Computed values

Crystal	Space group	Case	Functional	Carbon-13 contact hyperfine coupling [MHz]	Dipolar ¹³C hyperfine coupling constant T (A∥ = a<sub>iso</sub> + 2T) [MHz]	∫(ρ↑ − ρ↓) dV over the atom's Voronoi cell [electrons]	net s-electron spin within the atom's projector augmented-wave sphere [electrons]	N<sub>p</sub>↑ − N<sub>p</sub>↓ in the atom's PAW sphere [electrons]
C	Fd-3m, cubic	substitutional Pt atom (PtC), charge +1, spin 1/2, about C3v symmetry, nucleus: C with 4 C at 1.52 to 1.55 Å, 5.45 Å from the atom with the most spin, mean of 3 alike	DFT-HSE06	10.7	1.35	0.010	0.002	0.006